Simulation summary

Within DFT (r2SCAN), triclinic RuLaSr2O6 [P-1] (remark: not the ground state; without LO-TO splitting) is found to have a highest Γ-point phonon frequency of 728 cm^-1.
Within DFT-PBEsol, rhombohedral InTi2S [R3m] (remark: without LO-TO splitting) is found to have a highest Γ-point phonon frequency of 427 cm^-1.
tetragonal Cu2ZrSc3 [P4/mmm] (-2.4% biaxial strain in the (001) plane) was studied in DFT (r2SCAN), where its perpendicular strain ε_⊥ along the (001) normal equals 2.306 %.
Within DFT-PBEsol, GaAl4PAs4 [Imm2] is found to have a total (electronic + ionic) dielectric constant of 11.9.